Calculated properties

At the r²SCAN on r²SCAN+rVV10 geometries level, a Ru atom (bonded to H and 10 C) of intact adsorbed (benzene)(1,3-cyclohexadiene)ruthenium on dehydrated amorphous SiO2 surface exposing strained silicon atoms and bearing 1.4 free OH groups per square nanometer (coverage 0.69 per nm²) (remark: one small patch, and a learned potential made the glass; the surface is metastable, as it has a lower form) shows a ground-state Bader charge of Ru of 0.69 e, a Q_Bader of Ru (final state, incl. core-hole charge) of 0.40 e and a Bader electrons gained by the adsorbate upon core-hole creation (overestimates the charge transfer) of 0.14.

At the rev-vdW-DF2 level, the reaction CH3CHC* → CH2CHC* + H* on Ir(100) shows a transition-state C–H bond length for the bond being broken of 1.43 angstrom, an abs(ν_imag) at the TS, rigid slab of 800 cm⁻¹, a net Bader charge on the adsorbate in the activated complex of -0.29 e and a ZPE correction to E_a,fwd of -0.14 eV.

At the r²SCAN+rVV10 level, a slab model of the monoclinic Hf0.5Zr0.5O2 (-111) surface (P21/c, free-standing, 6 cation layers) (Hf and Zr in alternate planes, bare, doped with 1 Zn for Hf and 1 O vacancy per 44 Å² cell, dopants in the middle layers) (remark: not checked against measurements) shows an E_sol (wurtzite ZnO consumed, monoclinic HfO2 released) of 2.278 eV per Zn and a magnitude of the change in the vacuum-level step ΔE_vac due to doping of 0.51 eV.

At the HSE06+D3(BJ)//r²SCAN+rVV10 level, the Sn_4 cluster on a 1T-HfS2 monolayer (unreacted with the surface) (remark: the same calculation in r2SCAN+rVV10 missed its lab check; the program warned about an electronic state) shows an energy difference between heaped or upright and flat-lying structures (former minus latter) of 1.15 eV.

According to r²SCAN+rVV10, the band of the C-H stretch of CH bonded to two C and Ru (5 modes per cell) at the reacting site after the step RuCp2 → Ru(C5H5)* + C5H5* on clean (110) surface of molybdenum (1.1 nm² cell) (remark: the product may have lower forms) has a mean bond length ⟨r⟩ of the stretching bonds of 1.080 angstrom and a bond-parallel Cartesian force constant k_∥ between the two bonded atoms of 33.9 eV/Å².

According to harmonic transition-state theory on r²SCAN+rVV10//rev-vdW-DF2, cleavage of Si2H6* into SiH3SiH2* + H* on a TaSi2(10-12) slab terminated by Si and pre-covered by 7.9 CH3O per nm² (1.53 nm² cell) (remark: the same calculation in rev-vdW-DF2 missed its lab check on clean surfaces' barriers; the surface itself rearranges; the layer rearranges into a lower form than its reference; an adsorbed state may be short-lived; it may split as it lands; the layer has a lower arrangement that the search missed; counts from the reactant's rearranged layer; the top may be too high, as its layer is in a higher form than the reactant's; the search may have missed a lower arrangement of the layer; may include a further rebuilding of the surface; the barrier may be far too high, as the top wasn't joined to the reactant; no saddle, as the path falls straight to the products) has a log₁₀ of the forward rate constant k_f (s⁻¹) at 200 °C of 4.6, a log₁₀ of the forward rate constant k_f (s⁻¹) at 300 °C of 5.5 and a log₁₀ of the forward rate constant k_f (s⁻¹) at 400 °C of 6.2.

At the DFT (r2SCAN) level, a Co substitutional on Al in monoclinic Al7BN8 (space group Cm, No. 8) (an ordered alloy, on the 4b site with 4 N neighbours at a mean 1.90 Å) shows a m_loc(Co), q = 0, PAW-sphere projection of 2.81 μ_B, a m_loc(Co), q = -1, PAW-sphere projection of 2.47 μ_B and a m_loc(Co), q = -2, PAW-sphere projection of 1.99 μ_B.

According to r²SCAN + Kubo-Greenwood on PBEsol geometries, randomly distributed substitutional Ru on Ni sites in cubic NiAl (nickel monoaluminide) (space group Pm-3m, No. 221) (11.8 per 100 lattice sites, or 24% of the Ni sites, atoms at rest, averaged over directions) has a ρ_0 of 48.6 μΩ cm and a concentration-normalised residual resistivity of the defects of 4.1 μΩ cm per % of sites.

At the r²SCAN+rVV10 level, a surface O atom (bonded to Ga and In, and to In of the adsorbate; 2.0 Å below the adsorbate-free surface's top heavy atom; one of 2 alike) beside the adsorbed product of the step O-InCl2* + H2O → O-InCl(OH)* + HCl (earlier: InCl3 monomer binds at O-H and loses Cl as HCl) on am-InGaZnO4 with a surface OH concentration of 6.9 per nm² (coverage 0.86 per nm²) (remark: one small patch, and a learned potential made the glass; the surface is metastable, as it has a lower form; the product may have lower forms) shows a r(O-Ga) of 1.85 angstrom, a r(O-In) of 2.14 angstrom and an O–In bond length to the adsorbate of 2.14 angstrom.

According to DFT-PBEsol, a single Ti adatom on Nb(110) (remark: the same calculation in r2SCAN+rVV10 missed its lab check on metal adatoms; functionals disagree on its spin) has a ΔE_ads from the free atom (negative = exothermic) of -5.011 eV.

According to ωB97X-D3(BJ), the gas-phase protolysis RhCl(PF3)2 + (CH3)3CNH2 → Rh((CH3)3CNH)(PF3)2 + HCl has a Rh–Cl interatomic distance for the bond that reacts in the first reactant of 2.26 angstrom, a Mayer bond order (MBO) of the reactive Rh–Cl bond in the first reactant of 0.86, a Hirshfeld charge q_Rh in reactant 1 of 0.13 e, a length of the reacting H–N bond in the second reactant of 1.02 angstrom and a H–N Mayer bond order in the second reactant (reacting bond) of 0.99.

At the rev-vdW-DF2 level, MoCl4* on Mo3Si(110) (Si-terminated) with 14.8 H per nm² pre-adsorbed (1.35 nm² cell) (remark: an adsorbed state may be short-lived) shows an adsorbate net charge from Bader charge analysis of -1.11 e, an adsorption-induced work function change of 0.10 eV and a highest-frequency harmonic mode of the adsorbate of 359 cm⁻¹.